crystal	space group	case	method	result
trigonal La3Bi2Te	P-3m1	-	r²SCAN+rVV10	DOS within ~0.2 eV of EF 0.388 states/eV per atom
hexagonal Ti6BP2	P-62m	(10-10) surface, slab thickness = 11.3 Å	BLYP	DOS within ~0.2 eV of EF 1.059 states/eV per atom
hexagonal Sc2TeSe	P-6m2	-	DFT (r2SCAN)	DOS within ~0.2 eV of EF 0.645 states/eV per atom; average vF 3.042 10⁵ m/s
Hf4Fe	-	(100) film, about 12 Å thick, with Zr for the outermost Hf	hybrid DFT (HSE06)	DOS within ~0.2 eV of EF 0.669 states/eV per atom